Crystal; System; Theory; Remark; Result
near-interfacial germanium vacancy in a SiO2/Si0.75Ge0.25 heterostructure ((001) orientation, Si0.75Ge0.25 strained to match Si); at a depth of 2.1 Å in the Si0.75Ge0.25 from interface 1, with 1 Ge + 3 Si as nearest neighbors; HSE06 hybrid DFT; "one site in one model; the defect moves or rebonds away from this site; includes a wider rearrangement of the stack; this method missed its lab check; includes rebonding"; mass-weighted displacement ΔQ between the charge states (0/-2) 11.8 amu^½ Å
an O vacancy near the interface of amorphous Al2O3 on amorphous InGaZnO4; 0.7 Å into the amorphous InGaZnO4 from interface 2, at a site bonded to 1 Al + 1 Ga + 1 In; HSE06 hybrid DFT; "one site in one model; one charge is only metastable; the glass itself may hold the carrier; not converged with the cell's size; a lower structure may be missing; this method missed its lab check; includes rebonding"; mass-weighted displacement ΔQ between the charge states (+2/0) 19.2 amu^½ Å
V_O defect in the interface region of a-SiO2 on a-InGaZnO4, interface model 2; z = 2.1 Å into a-InGaZnO4 (z = 0 at interface 2), bonding neighbors: 1 Ga, 2 In, 1 Zn; HSE06 hybrid DFT; "one site in one model; one charge is only metastable; the glass itself may hold the carrier; not converged with the cell's size; a lower structure may be missing; this method missed its lab check; includes rebonding"; mass-weighted displacement ΔQ between the charge states (+2/0) 19.1 amu^½ Å
4H-CSi; Co interstitial defect (Co_i), spin state with total moment 2 μB for defect charge +1 and 1 μB for defect charge 0, metastable form of the defect at charge +1; r2SCAN meta-GGA; one charge is never the lowest (negative U); "mass-weighted displacement ΔQ between the charge states (+1/0) 2.10 amu^½ Å; largest displacement of an atom between the charge states (+1/0) 0.24 Å"